Simulation summary

Crystal	Symmetry	System	Method	Result
Ba3CaCo2O8	P-3m1	-	r²SCAN+U	energy above hull (E_hull) 33 meV per atom; density 5.10 g cm⁻³
La4IrPSe2	P2/m	-	r²SCAN+rVV10	plasma frequency 2.20 eV; r.m.s. Fermi speed 2.56 ×10⁵ m/s; product of resistivity and mean free path 28.5 ×10⁻¹⁶ Ω m²; lowest free-carrier plasma energy 1.83 eV; plasma frequency along the direction where it is highest 2.49 eV; ρ0λ along the best axis 22.8 ×10⁻¹⁶ Ω m²
calcium bismuth oxide (CaBi₂O₄)	R-3m	-	r²SCAN+rVV10	magnitude of the Bi quadrupole coupling constant 948 MHz; highest NQR transition frequency for Bi 158 MHz
In3(BF4)F2	Cmcm	-	r²SCAN+rVV10	2p orbital population per F atom (occupied states) 5.5; centroid of the occupied F 2p PDOS (E_VBM = 0) -5.53 eV
Mg-Au-Ga compound Mg₅Au₂Ga	Pbam	-	DFT-r2SCAN	interband ε2 at 3 eV 7.1; interband ε2 at 5 eV 2.7
Y3Ti3Rh9Si2	P-62m	-	DFT-r2SCAN	450 nm reflectance 50 %; 550 nm reflectance 51 %; 633 nm reflectance 52 %; 650 nm reflectance 53 %
Ti2Ta5Nb	I4/mmm	-	DFT-r2SCAN	magnitude of the Nb quadrupole coupling constant 14.1 MHz; highest NQR transition frequency for Nb 2.36 MHz
WMo3	Cmcm	-	DFT-r2SCAN	Re εr at 633 nm wavelength 3.8; absorptive part ε2 of the complex permittivity for 633 nm light 29
Pb3(SeO3)2Cl2	C2/c	-	DFT-r2SCAN	3p orbital population per Cl atom (occupied states) 5.5; centroid of the occupied Cl 3p PDOS (E_VBM = 0) -1.72 eV; 2p orbital population per O atom (occupied states) 4.9; centroid of the occupied O 2p PDOS (E_VBM = 0) -2.82 eV
cesium titanium bromide (CsTiBr₄)	C2/c	-	r²SCAN+U+rVV10	me* (12° from [100]) 9.5 m_e; electron effective mass along a direction 12° from the reciprocal axis c* 25 m_e
Mo4ZnGeC2	P-6m2	-	DFT-r2SCAN	interband ε2 at 3 eV 18; interband ε2 at 5 eV 10
Ca₂Ge₃Ni₄Sb	P-4m2	-	DFT-r2SCAN	3d orbital population per Ni atom (occupied states) 8.9; centre of gravity of the occupied Ni 3d states with respect to the Fermi energy -2.04 eV; 4s orbital population per Ge atom (occupied states) 1.6; centre of gravity of the occupied Ge 4s states with respect to the Fermi energy -8.95 eV; 4p orbital population per Ge atom (occupied states) 3.3; centre of gravity of the occupied Ge 4p states with respect to the Fermi energy -3.31 eV
Ta4C3	R3m	-	DFT-r2SCAN	stiffness matrix element C11 562 GPa; stiffness matrix element C12 169 GPa; stiffness matrix element C13 166 GPa; stiffness matrix element C33 564 GPa; stiffness matrix element C44 144 GPa; stiffness matrix element C14 1.8 GPa
Ca2FeNi3As4	P-4m2	-	DFT-r2SCAN	elastic shear modulus 42.4 GPa; elastic modulus 112 GPa; Poisson coefficient 0.32; density 6.16 g cm⁻³; K 102 GPa; A^U 0.15
Zr-Pd-Al compound Zr₆Pd₁₆Al₇	Fm-3m	-	DFT-r2SCAN	Re εr at 633 nm wavelength -3.5; absorptive part ε2 of the complex permittivity for 633 nm light 19
lanthanum tantalum nitride (LaTaN₃)	C2/m	-	DFT-HSE06	calculated minimum direct energy gap 2.75 eV; calculated E_gap with SO coupling 2.54 eV; calculated SOC-corrected minimum direct gap 2.74 eV
MgSn4Te5	R-3m	-	r²SCAN+rVV10	ratio of bulk to shear moduli (K/G) 1.72; longitudinal sound velocity 3.71 km s⁻¹; transverse sound velocity 2.12 km s⁻¹; Debye-averaged speed of sound 2.36 km s⁻¹; Debye characteristic temperature 224 K; minimum lattice thermal conductivity 0.45 W m⁻¹ K⁻¹
strontium iridium palladium arsenide (Sr₂IrPd₃As₄)	P-4m2	-	DFT-r2SCAN	electronic density of states at the Fermi level N(EF) 0.59 per eV per atom
langasite-type Ga₅La₃O₁₄Zr	-	-	DFT-r2SCAN	electron effective mass for density of states calculations 0.47 m_e; effective DOS Nc (T = 300 K) 8.2e+18 cm^-3; splitting between the lowest and second-lowest conduction bands 0.84 eV; hole effective mass mp* 4.2 m_e; DOS effective mass m*_DOS (holes) 7.3 m_e; NV (300 K) 5e+20 cm^-3
copper selenide (Cu₉Se₈)	P1	-	DFT-r2SCAN	average Cu Bader charge 0.48 e; average Se Bader charge -0.54 e
Sc-Ni-Pt-Al compound ScNiPtAl	F-43m	-	DFT-r2SCAN	position of the reflectivity dip 510 nm; dip reflectance 35 %
cesium strontium manganese chloride (Cs₂SrMnCl₆)	Fm-3m	-	r²SCAN+U+rVV10	average Cs Bader charge 0.88 e; average Sr Bader charge 1.60 e; average Mn Bader charge 1.47 e; average Cl Bader charge -0.81 e
AsBrCaO₂	P2₁/m	-	DFT-r2SCAN	first-neighbor distance r(As–O) 1.77 angstrom; first-neighbor distance r(Ca–O) 2.34 angstrom; first-neighbor distance r(Ca–Br) 2.94 angstrom
La8AuIn2	C2/m	-	DFT-r2SCAN	450 nm reflectance 65 %; 550 nm reflectance 63 %; 633 nm reflectance 64 %; 650 nm reflectance 64 %
cesium rubidium tin antimonide (Cs₂RbSnSb₂)	Ibam	-	r²SCAN+rVV10	plasma frequency 1.69 eV; r.m.s. Fermi speed 3.70 ×10⁵ m/s; product of resistivity and mean free path 66.7 ×10⁻¹⁶ Ω m²; lowest free-carrier plasma energy 0.47 eV; plasma frequency along the direction where it is highest 2.72 eV; ρ0λ along the best axis 27.1 ×10⁻¹⁶ Ω m²
NaO₄RbSe	P6₃	-	DFT-r2SCAN	energy above hull (E_hull) 27 meV per atom; cohesion energy 3.74 eV/atom; density 3.16 g cm⁻³
MnVF6	P-1	-	r²SCAN+U shifted to the HSE06 gap	principal refractive index at 589 nm (45° from b) 1.66; refractive index for 589 nm light polarised at an angle of 36° to the a-axis 1.88; principal refractive index at 589 nm (47° from b) 2.01
Cr2Mn2Fe2GeSi	P-4m2	-	DFT-r2SCAN	mean Cr Bader volume 11.3 Å³; mean Mn Bader volume 11.7 Å³; mean Fe Bader volume 12.5 Å³; mean Ge Bader volume 17.2 Å³; mean Si Bader volume 15.8 Å³
calcium hafnium zirconium nitride (CaHfZr₂N₄)	Imma	-	DFT-r2SCAN	resistivity–mean free path product along the worst axis 14.6 ×10⁻¹⁶ Ω m²
cesium barium thorium sulfide (Cs₂BaThS₄)	P2/m	-	r²SCAN+rVV10	mean Cs Bader volume 39.1 Å³; mean Ba Bader volume 27.2 Å³; mean Th Bader volume 21.8 Å³; mean S Bader volume 35.7 Å³
CdGa₂O₆Te	C2/c	-	DFT-r2SCAN	mean Cd Bader volume 14.2 Å³; mean Ga Bader volume 8.9 Å³; mean Te Bader volume 15.5 Å³; mean O Bader volume 14.0 Å³
filled skutterudite LaRu₄Sb₁₂	-	Ru-99 Moessbauer spectrometry	DFT-r2SCAN	δ(Ru) relative to metallic Ru -0.51 mm/s; Ru quadrupole coupling constant 0.40 mm/s; principal EFG component Vzz at the Ru site 5.22 ×10²¹ V/m²; EFG asymmetry parameter η at the Ru site 0.00